MgCd$_{3}$Zn$_{2}$O$_{6}$ [Cm], ε$_{biax}$ = +0.8% in the (001) plane; GGA-PBE; atomic volume: 14.4 Å³ per atom
cubic barium zirconate [Pm-3m], starting from the R3m structure; HSE06@PBE; computed lowest direct band-gap energy E$_{dir}$: 5.295 eV [expt.: smallest direct gap 5.3 eV (cubic perovskite, Γ-Γ)]
face-centered cubic iridium, ε$_{biax}$ = +1.5% in the (111) plane; DFT-LDA; near-Fermi-level density of states (DOS, window half-width ≈ 0.2 eV): 0.922 states/eV per atom; average v$_{F}$: 7.862 10⁵ m/s; energy relative to the unstrained structure: 15.91 meV atom⁻¹; half-trace of the in-plane stress tensor (compression negative): 11.86 GPa
Cs3Bi2 [C2/c]; r²SCAN+rVV10; near-Fermi-level density of states (DOS, window half-width ≈ 0.2 eV): 1.178 states/eV per atom
alpha-calcium digermanide, ε$_{biax}$ = +3% in the (0001) plane; GGA-PBEsol; atomic volume: 24.0 Å³ per atom
β1-Cu$_{3}$Al [Fm-3m]; WC; near-Fermi-level density of states (DOS, window half-width ≈ 0.2 eV): 0.272 states/eV per atom; average v$_{F}$: 11.75 10⁵ m/s
ordered W$_{0.25}$Mo$_{0.75}$S$_{2}$, isolated sheet, uniaxial strain of +4.5% parallel to the shortest primitive vector, no Poisson relaxation; GFN1-xTB (tight binding); conduction-band effective mass: 0.49 m_e
VMoN2 [R-3m], on the lattice of TaMoN2; rev-vdW-DF2; magnetic moment: 0.33 μ_B/atom